Simulation summary

Sc3Se2S2 (space group C2/m), (201) surface, ending in Se over Sc by r2SCAN => outer atoms move out from slab middle (Se) 0.02 Å
wurtzite beryllia (space group P63mc), C atom occupying an O lattice site (CO) by HSE06 => transition level above valence band (+1/0) 2.95 eV, transition level below conduction band (+1/0) 6.63 eV, transition level above valence band (0/-1) 4.24 eV, transition level below conduction band (0/-1) 5.34 eV, transition level above valence band (-1/-2) 5.01 eV, transition level below conduction band (-1/-2) 4.56 eV
Sb2AsSe (space group Cm) by r2SCAN+rVV10 => energy of formation -0.01 eV per atom
(0001) Ca4MgTe5 surface (space group R-3m), a half layer of Mg termination above Te by r2SCAN+rVV10 => calculated gap at face 1.74 eV